First-principles data

Crystal; System; Functional; Remark; a_iso(¹¹⁹Sn) [MHz]; ¹¹⁹Sn dipolar hyperfine coupling T (A∥ = a_iso + 2T) [MHz]
rutile tin dioxide; Sn monovacancy (V_{Sn}), charge -3, spin 1/2, about C1 symmetry, nucleus: Sn with 6 O at 2.06 to 2.07 Å, 3.56 Å from the atom with the most spin; r²SCAN on HSE06 geometries; the isotropic part lacks core polarization; 34.6; -1.06